Relaxed structures from a DFT study of Al substituting for Ti at the coincidence interface of C54 TiSi2(001) with Si-terminated 3C-SiC(111)

They can include metastable forms and reference structures, such as a clean host or a free molecule. Learned potentials proposed many of the starting structures, and made any amorphous part.

A slab (AlC28Si70Ti20), relaxed in r2SCAN with the first 23 atoms held:
119
Lattice="7.1153 4.1324 0 -7.1577 4.1324 0 0 0 36.32" pbc="T T F"
Si 2.013 2.316 14.02
Si -1.06 2.913 13.993
Si 0.956 5.28 13.977
Si -2.12 5.855 14.02
Si -0.066 8.226 14.012
Si -4.133 3.515 14.056
Si 4.022 4.667 14.057
C -3.802 5.279 14.547
C 0.277 1.771 14.618
C -0.731 4.649 14.614
C -2.76 2.281 14.693
C 5.426 3.492 14.686
C 2.333 4.121 14.692
C 1.263 7.054 14.693
Ti -1.344 1.059 16.422
Si 0.933 2.021 16.514
Si -1.376 4.418 16.481
Ti 0.907 5.341 16.52
Si -3.173 2.805 16.6
Si 2.775 3.618 16.587
Si -6.112 3.726 16.58
Si -1.448 6.82 16.588
Ti -3.806 5.271 16.728
Al 1.302 7.041 4.825
Si 2.007 2.318 6.494
Si -1.055 2.911 6.497
Si -4.128 3.496 6.492
Si 4.031 4.682 6.494
Si 0.975 5.287 6.496
Si -2.086 5.857 6.493
Si -0.05 8.212 6.492
C 0.308 1.726 7.091
C -2.755 2.321 7.091
C 5.398 3.499 7.084
C 2.332 4.092 7.09
C -0.722 4.682 7.093
C -3.787 5.271 7.089
C 1.303 7.043 7.202
Si 0.307 1.725 8.995
Si -2.757 2.319 8.994
Si 5.395 3.499 8.989
Si 2.332 4.091 8.993
Si -0.73 4.684 8.994
Si -3.791 5.272 8.993
Si 1.303 7.042 9.039
C -1.394 1.135 9.61
C 3.696 2.912 9.609
C 0.629 3.502 9.607
C -2.431 4.092 9.612
C -5.484 4.687 9.632
C 2.669 5.853 9.631
C -0.402 6.452 9.624
Si -1.397 1.134 11.503
Si 3.695 2.909 11.507
Si 0.625 3.495 11.497
Si -2.439 4.093 11.508
Si -5.483 4.688 11.521
Si 2.675 5.856 11.517
Si -0.409 6.459 11.505
C 1.987 2.339 12.122
C -1.083 2.905 12.11
C -4.13 3.482 12.144
C 0.964 5.272 12.117
C -2.092 5.868 12.122
C -0.07 8.23 12.126
C 4.032 4.67 12.153
Ti -0.229 3.206 18.561
Si -0.164 0.468 18.715
Si -2.611 1.712 18.68
Ti -4.897 3.182 18.684
Ti 4.456 3.224 18.677
Si 2.188 4.678 18.693
Si -0.286 5.945 18.738
Si 2.102 1.782 18.831
Si -2.561 4.639 18.833
Si -0.258 1.814 20.803
Ti -2.595 3.168 20.843
Si -0.195 4.588 20.81
Ti 2.151 3.239 20.858
Si -4.967 4.567 20.864
Si 4.588 4.587 20.861
Si 2.094 5.949 20.858
Si -2.639 5.977 20.868
Ti -0.243 7.336 20.862
Ti 0.974 1.143 22.969
Si -1.356 2.546 22.971
Si 3.372 2.538 22.985
Si -3.815 3.868 22.975
Si 0.915 3.881 22.988
Si 5.691 3.869 22.984
Ti -1.418 5.271 22.973
Ti 3.339 5.268 22.984
Si 0.993 6.659 22.982
Ti -1.404 1.131 25.092
Si -3.742 2.529 25.124
Si 1.001 2.545 25.094
Si -6.193 3.853 25.082
Si -1.462 3.871 25.109
Si 3.335 3.886 25.14
Ti -3.788 5.269 25.095
Ti 0.952 5.278 25.149
Si -1.4 6.655 25.155
Si -0.088 0.613 27.163
Si 2.115 1.771 27.231
Si -2.498 1.974 27.234
Si 2.059 4.439 27.227
Ti -4.971 3.159 27.288
Ti -0.234 3.192 27.311
Ti 4.507 3.157 27.316
Si -2.599 4.519 27.272
Si -0.328 5.83 27.285
Si 3.09 5.535 29.021
Si 0.041 7.485 29.056
Si -4.107 4.786 29.169
Si -0.634 1.664 29.411
Ti 2.417 3.125 29.399
Ti -1.709 5.659 29.445
Si 0.09 3.893 29.907
Si 4.856 4.052 29.908

A slab (AlC28Si70Ti20, net moment 4 μB), relaxed in r2SCAN with the first 23 atoms held:
119
Lattice="7.1153 4.1324 0 -7.1577 4.1324 0 0 0 36.32" pbc="T T F"
Si 2.013 2.316 14.02
Si -1.06 2.913 13.993
Si 0.956 5.28 13.977
Si -2.12 5.855 14.02
Si -0.066 8.226 14.012
Si -4.133 3.515 14.056
Si 4.022 4.667 14.057
C -3.802 5.279 14.547
C 0.277 1.771 14.618
C -0.731 4.649 14.614
C -2.76 2.281 14.693
C 5.426 3.492 14.686
C 2.333 4.121 14.692
C 1.263 7.054 14.693
Ti -1.344 1.059 16.422
Si 0.933 2.021 16.514
Si -1.376 4.418 16.481
Ti 0.907 5.341 16.52
Si -3.173 2.805 16.6
Si 2.775 3.618 16.587
Si -6.112 3.726 16.58
Si -1.448 6.82 16.588
Ti -3.806 5.271 16.728
Al 1.302 7.042 4.824
Si 2.007 2.318 6.492
Si -1.054 2.909 6.494
Si -4.129 3.496 6.493
Si 4.033 4.681 6.492
Si 0.975 5.287 6.494
Si -2.09 5.862 6.49
Si -0.049 8.211 6.495
C 0.308 1.724 7.093
C -2.755 2.321 7.091
C 5.4 3.5 7.088
C 2.333 4.092 7.089
C -0.725 4.682 7.089
C -3.789 5.27 7.091
C 1.304 7.042 7.203
Si 0.307 1.725 8.996
Si -2.757 2.32 8.994
Si 5.396 3.499 8.991
Si 2.332 4.091 8.993
Si -0.731 4.684 8.992
Si -3.792 5.271 8.994
Si 1.303 7.042 9.039
C -1.395 1.136 9.61
C 3.696 2.912 9.61
C 0.629 3.502 9.606
C -2.431 4.092 9.611
C -5.484 4.686 9.633
C 2.669 5.852 9.631
C -0.402 6.452 9.624
Si -1.397 1.135 11.504
Si 3.695 2.909 11.508
Si 0.625 3.495 11.496
Si -2.439 4.093 11.508
Si -5.483 4.688 11.521
Si 2.675 5.856 11.517
Si -0.409 6.458 11.505
C 1.987 2.339 12.122
C -1.083 2.905 12.11
C -4.13 3.482 12.144
C 0.964 5.272 12.117
C -2.092 5.868 12.122
C -0.07 8.23 12.126
C 4.032 4.67 12.154
Ti -0.23 3.203 18.561
Si -0.165 0.465 18.715
Si -2.612 1.709 18.679
Ti -4.898 3.178 18.684
Ti 4.455 3.221 18.678
Si 2.187 4.675 18.694
Si -0.287 5.942 18.738
Si 2.101 1.778 18.831
Si -2.562 4.636 18.833
Si -0.259 1.81 20.803
Ti -2.596 3.164 20.843
Si -0.195 4.585 20.81
Ti 2.151 3.235 20.859
Si -4.968 4.564 20.865
Si 4.587 4.584 20.861
Si 2.094 5.945 20.858
Si -2.64 5.974 20.868
Ti -0.244 7.333 20.862
Ti 0.973 1.137 22.969
Si -1.357 2.541 22.971
Si 3.371 2.533 22.985
Si -3.816 3.863 22.975
Si 0.914 3.876 22.989
Si 5.689 3.863 22.984
Ti -1.42 5.266 22.974
Ti 3.338 5.262 22.984
Si 0.991 6.653 22.983
Ti -1.406 1.125 25.092
Si -3.744 2.524 25.124
Si 1 2.539 25.094
Si -6.195 3.847 25.083
Si -1.464 3.865 25.109
Si 3.333 3.881 25.141
Ti -3.789 5.263 25.095
Ti 0.95 5.272 25.149
Si -1.401 6.649 25.155
Si -0.091 0.607 27.163
Si 2.114 1.765 27.231
Si -2.499 1.968 27.234
Si 2.057 4.434 27.227
Ti -4.972 3.153 27.288
Ti -0.235 3.186 27.311
Ti 4.506 3.15 27.316
Si -2.6 4.512 27.273
Si -0.33 5.824 27.286
Si 3.091 5.528 29.021
Si 0.038 7.479 29.056
Si -4.108 4.781 29.169
Si -0.636 1.659 29.411
Ti 2.417 3.119 29.399
Ti -1.71 5.652 29.447
Si 0.09 3.887 29.906
Si 4.855 4.045 29.91
